DFT results

| crystal | functional | remark | result |
|---|---|---|---|
| Ba2ZnN2(110) [I4/mmm]/CuAlTe2(110) [I-42d] | r²SCAN+rVV10 | - | work of separation 0.915 J/m^2; minimum distance across the interface d_min 1.84 angstrom; dipole-induced potential shift at the interface -2.34 eV |
| Au(100) [Fm-3m]/NaN3(01-12) [R-3m] | r²SCAN+rVV10 | this method failed a lab check: work of separation | work of separation 0.471 J/m^2 |
| P4/mmm PdHg(111) on Fm-3m TaN(100) | r²SCAN+rVV10 | - | work of separation 1.86 J/m^2; minimum distance across the interface d_min 2.26 angstrom; work function difference (PdHg minus TaN) 1.45 eV |
| Mg(0001) [P63/mmc]/MoP(10-11) [P-6m2], fit 2 | r²SCAN+rVV10 | - | work of separation 2.45 J/m^2; minimum distance across the interface d_min 2.51 angstrom; work function difference (Mg minus MoP) -0.590 eV |
| ScPd3(111) [Pm-3m]/MgB9N(0001) [R-3m] | r²SCAN+rVV10 | this method failed a lab check: work of separation | work of separation 4.43 J/m^2 |
| Y3GaO6(110) [Cmc21]/TiP2S6(110) [Fdd2] | r²SCAN+rVV10 | - | work of separation 0.247 J/m^2; minimum distance across the interface d_min 2.77 angstrom; dipole-induced potential shift at the interface -0.365 eV |
| Ag3PO4(110) [P-43n]/ZnGa2O4(110) [Fd-3m] | r²SCAN+rVV10 | - | work of separation 1.33 J/m^2; minimum distance across the interface d_min 1.94 angstrom; dipole-induced potential shift at the interface -1.53 eV |
| Pt(100) [Fm-3m]/TiAl(001) [P4/mmm], fit 2 | r²SCAN+rVV10 | - | work of separation 7.52 J/m^2; minimum distance across the interface d_min 2.69 angstrom; work function difference (Pt minus TiAl) 1.12 eV |
| Cu2S(101) [P43212]/Ba3As2O8(01-12) [R-3m] | r²SCAN+rVV10 | - | work of separation 0.610 J/m^2; minimum distance across the interface d_min 1.92 angstrom; dipole-induced potential shift at the interface 1.67 eV |
| Al(110) [Fm-3m]/CoGe2(201) [Cmce] | r²SCAN+rVV10 | - | work of separation 2.40 J/m^2; minimum distance across the interface d_min 2.38 angstrom; work function difference (Al minus CoGe2) -0.756 eV |
| CaF2(111) [Fm-3m]/Gd3BiO3(001) [C2/m] | r²SCAN+rVV10 | - | work of separation 0.725 J/m^2; minimum distance across the interface d_min 2.29 angstrom; dipole-induced potential shift at the interface 0.299 eV |
| BAs(111)B [F-43m]/CdBr2(0001) [P63mc] [4H polytype] | r²SCAN+rVV10 | - | work of separation 0.205 J/m^2; minimum distance across the interface d_min 3.77 angstrom |